HSE gives a (100)-oriented surface of Pd-In compound Pd₇In (space group I4/mmm, tetragonal) (9.8-Å-thick slab) a calculated energy band gap of 0.00 eV.
HSE gives the (11-20) surface of BeHgS2 (space group R3m) (7.5 Å film) a calculated energy band gap of 2.62 eV.
MS-PBEl predicts that a (110)-oriented surface of Zr-Ti-Cu compound Zr₂TiCu (space group P4/mmm, tetragonal) (8.7-Å-thick slab) has a calculated energy band gap of 0.00 eV.
HSE12s predicts that the Nb-Rh compound NbRh₈ (space group I4/mmm, tetragonal) has a calculated energy band gap of 0.00 eV.